Calculated properties

Formula, Space group, System, Method, Result
NbRuCu4, F-43m, "Pd replacing Ru (Pd_Ru), 12.5% Pd", DFT (r2SCAN), lattice constant a 6.721 Å; mean distance from the doped site to its 16 nearest neighbours 2.833 Å; change in volume per atom 0.312 %
TaMoRu3Pt3, P-6m2, "Pd replacing Pt (Pd_Pt), 1 in 9", DFT (r2SCAN), lattice constant a 5.545 Å; lattice constant c 4.415 Å; mean distance from the doped site to its 12 nearest neighbours 2.750 Å; change in volume per atom -0.115 %
CdZn4O5, I-4, "P substituting for O (next to 1 Cd and 3 Zn), 1 in 15", hybrid DFT (HSE06), lattice constant a 7.476 Å; lattice constant c 4.705 Å; mean distance from the doped site to its 4 nearest neighbours 2.350 Å; change in volume per atom 3.606 %
AgBGeO4, I-4, "B-site Zn, substituted fraction x = 1/4", DFT (r2SCAN), lattice constant a 4.914 Å; lattice constant c 7.119 Å; mean distance from the doped site to its 4 nearest neighbours 1.904 Å; change in volume per atom 2.605 %
2H-SnS2, P-3m1, "Pt substituting for Sn, 1 in 9", r2SCAN+D3(BJ), lattice constant a 3.642 Å; lattice constant c 5.926 Å; mean distance from the doped site to its 6 nearest neighbours 2.398 Å; change in volume per atom -1.382 %
RuCuO4, Pnc2, -, DFT (r2SCAN), lattice constant a 4.869 Å; lattice constant b 4.396 Å; lattice constant c 5.641 Å
Cu2HgPbSe4, Amm2, -, DFT (r2SCAN), lattice constant a 4.200 Å; lattice constant b 8.335 Å; lattice constant c 11.72 Å; density 6.884 g/cm³; mean distance to the nearest neighbour 2.479 Å; mean distance from Pb to its 4 nearest neighbours 2.773 Å
AgHS, C2/m, -, DFT (r2SCAN), lattice constant a 7.615 Å; lattice constant b 4.389 Å; lattice constant c 6.125 Å